First-principles data

Within r2SCAN+rVV10, the reaction Hf(acac)* + 3 F* → Hf vacancy + HfF3(acac)(g) at a top Hf atom (originally bonded to 6 F) on amorphous HfF4 (periodic surface cell, 1.39 nm² in area) (remark: not checked against measurements; one site of one small amorphous model) is found to have a desorption energy (E_des) of the etch product of 3.62 eV.
The reaction Mg(NH3)2* + 2 Cl* → Mg vacancy + MgCl2(NH3)2(g) at a top Mg atom (originally bonded to 5 Cl) on MgCl2 (10-14) surface (periodic surface cell, 1.56 nm² in area) was studied in HSE06-D3(BJ)//r2SCAN+rVV10 (remark: not checked against measurements; a state may be metastable), where its desorption energy (E_des) of the etch product equals 2.94 eV.
Within RPBE//r2SCAN+rVV10, the reaction Hf(NH3)* + 4 F* → Hf vacancy + HfF4(NH3)(g) at a top Hf atom (originally bonded to 5 F and 1 O) on amorphous-phase HfO2, θ(F) = 6.7 nm⁻² (periodic surface cell, 1.19 nm² in area) (remark: not checked against measurements; a state may be metastable; one patch of a glass that a learned potential made; the surface is metastable, as it has a lower form) is found to have a desorption energy (E_des) of the etch product of 1.15 eV.
The reaction Ga(SCH3)* + 2 F* → Ga vacancy + GaF2(SCH3)(g) at a top Ga atom (originally bonded to 3 F and 2 O) on fluorinated β-Ga2O3(010) with 11.6 F/nm² (periodic surface cell, 1.37 nm² in area) was studied in ωB97M-V//r2SCAN+rVV10 (remark: not checked against measurements; the surface is metastable, as it has a lower form), where its desorption energy (E_des) of the etch product equals 5.48 eV.
The reaction Al(NMe2)2* + F* → Al vacancy + AlF(NMe2)2(g) at a top Al atom (originally bonded to 3 O and 3 F) on α-Al2O3(0001) slab with a fluorinated surface holding 15.3 F per nm² (periodic surface cell, 1.37 nm² in area) was studied in r2SCAN+rVV10 (remark: not checked against measurements; a state may be metastable), where its desorption energy (E_des) of the etch product equals 2.17 eV.
Within r2SCAN+rVV10, the reaction HfH4* → Hf vacancy + HfH4(g) at a top Hf atom (originally bonded to 6 F) on HfF4 (100) surface (periodic surface cell, 1.52 nm² in area) (remark: not checked against measurements) is found to have a desorption energy (E_des) of the etch product of 4.33 eV.
The reaction LaCl3(PEt3)* + 3 H* (on O) → La vacancy holding 3 H + LaCl3(PEt3)(g) at a top La atom (originally bonded to 6 O) on bare h-La2O3(0001) slab (periodic surface cell, 1.20 nm² in area) was studied in RPBE//r2SCAN+rVV10 (remark: not checked against measurements; a state may be metastable), where its desorption energy (E_des) of the etch product equals 1.40 eV.
Within rev-vdW-DF2//r2SCAN+rVV10, the reaction Sr(acac)* + F* → Sr vacancy + SrF(acac)(g) at a top Sr atom (originally bonded to 7 F) on SrF2(111) (1.29 nm² cell) (remark: not checked against measurements) is found to have a desorption energy (E_des) of the etch product of 5.26 eV.
The reaction Cd(CH3)* + F* → Cd vacancy + CdF(CH3)(g) at a top Cd atom (originally bonded to 7 F) on CdF2 (111) surface (periodic surface cell, 1.50 nm² in area) was studied in RPBE//r2SCAN+rVV10 (remark: not checked against measurements; a state may be metastable), where its desorption energy (E_des) of the etch product equals 0.82 eV.
The reaction Al(acac)2* + F* → Al vacancy + AlF(acac)2(g) at a top Al atom (originally bonded to 4 F and 2 O) on amorphous AlOF (for a reconstructed variant of the surface, lateral cell area 1.39 nm²) was studied in HSE06-D3(BJ)//r2SCAN+rVV10 (remark: not checked against measurements; a state may be metastable; one site of one small amorphous model), where its desorption energy (E_des) of the etch product equals 4.76 eV.
The reaction Al(NH3)2* + 3 F* → Al vacancy + AlF3(NH3)2(g) at a top Al atom (originally bonded to 5 F) on five-coordinate site of α-AlF3(01-12) (periodic surface cell, 1.92 nm² in area) was studied in r2SCAN+rVV10 (remark: not checked against measurements; a state may be metastable), where its desorption energy (E_des) of the etch product equals 5.03 eV.
Within rev-vdW-DF2//r2SCAN+rVV10, the reaction Zn(CO)2* + 2 Cl* → Zn vacancy + ZnCl2(CO)2(g) at a top Zn atom (originally bonded to 4 Cl) on (100)-oriented δ-ZnCl2 surface (periodic surface cell, 1.82 nm² in area) (remark: not checked against measurements; a state may be metastable) is found to have a desorption energy (E_des) of the etch product of 1.70 eV.